orthorhombic PbGeSnSSe2 (Amm2, #38); B1WC (remark: doubtful: it includes the strain energy of another functional's geometry); formation energy referenced to the I4mm phases of Pb2SnSSe2 and Ge2SnSSe2 26.92 meV per atom